Computed values

At the r²SCAN level, Ba1 Pt1 Zn2 (space group #160) shows a bare conduction-electron plasma energy Ep of 4.74 eV, a smallest principal Drude plasma energy ħω_p of 3.29 eV, a lowest plasmon energy of 10.11 eV, a negative of the ratio of the real to the imaginary part of the permittivity at 633 nm of 0.70, a solar absorptance of an opaque sample of 40 % and a visible transmittance T_vis at a film thickness of 10 nm of 44 %.

At the HSE06 level, Ga1 K1 Te3 (space group #1) shows a calculated bandgap energy of 2.02 eV.

According to r²SCAN, S3 Sb1 Sc4 (space group #194) has an incompressibility of 95 GPa.

At the r2SCAN+U level, Eu1 P1 S4 Tl1 (space group #62) shows a mean local plus induced spin moment per Eu atom of 6.98 Bohr magnetons.

According to r²SCAN, ordered Ta0.8Nb0.2Mn (space group #123) has a mean Bader basin volume V_Bader of Ta of 14.5 Å3, a mean Bader basin volume V_Bader of Nb of 14.1 Å3 and a mean Bader basin volume V_Bader of Mn of 13.8 Å3.

At the r2SCAN+rVV10 shifted to the HSE06 gap level, Ge2 I6 Pb1 (space group #166) shows a n(E ⊥ c) at 589 nm of 3.01 and a refractive index nc at 589 nm of 2.87.

At the r²SCAN level, Ag3PdF8 (space group R-3m) shows a mean net atomic charge of Ag from Bader analysis of 1.05 e, a mean net atomic charge of Pd from Bader analysis of 1.81 e and a mean net atomic charge of F from Bader analysis of -0.62 e.

According to r²SCAN, BaAgIn2 (space group R3m) has a density of electronic states at εF of 0.43 per eV per atom.

At the r²SCAN level, As3 C1 Sc8 Te4 (space group #166) shows a bare conduction-electron plasma energy Ep of 2.99 eV, a smallest principal Drude plasma energy ħω_p of 2.15 eV, a lowest plasmon energy of 17.03 eV, a solar absorptance of an opaque sample of 63 %, a visible transmittance T_vis at a film thickness of 10 nm of 44 % and a width of the energy range where the principal components of Re ε differ in sign of 0.09 eV.

According to r²SCAN, Co2 Rh1 Se4 (space group #2) has a stiffness coefficient c24 of -12.2 GPa, a stiffness coefficient c25 of -4.1 GPa, a stiffness coefficient c26 of -13.8 GPa, a stiffness coefficient c34 of 6.6 GPa, a stiffness coefficient c35 of 16.6 GPa and a stiffness coefficient c36 of -5.3 GPa.

According to r²SCAN, F3 K1 Pb1 (space group #198) has a shortest Pb–F distance of 2.37 Å and a shortest K–F distance of 2.62 Å.

According to r²SCAN, Pt12 Ti1 Zn3 (space group #123) has a density of electronic states at εF of 0.75 per eV per atom.

At the r2SCAN+rVV10 level, Ge3 Se2 Te1 (space group #36) shows an electron effective mass me* along the a direction of 0.32 m_e, an electron effective mass along b of 0.38 m_e and an electron m* (∥ c) of 1.5 m_e.

According to r²SCAN, Au1 Pd2 Y3 (space group #65) has a shortest Y–Pd distance of 3.02 Å and a shortest Y–Au distance of 3.06 Å.

According to r²SCAN, Rh5 V3 (space group #38) has a largest sphere-integrated spin magnetisation of 1.34 Bohr magnetons.

According to r²SCAN, ordered Ba0.25Sr0.75Al2 (space group #156) has an imaginary part of the interband dielectric function at 0.5 eV of 84, an imaginary part of the interband dielectric function at 0.75 eV of 57, an imaginary part of the interband dielectric function at 1 eV of 36, an imaginary part of the interband dielectric function at 1.25 eV of 28, an imaginary part of the interband dielectric function at 1.5 eV of 20 and an imaginary part of the interband dielectric function at 2 eV of 15.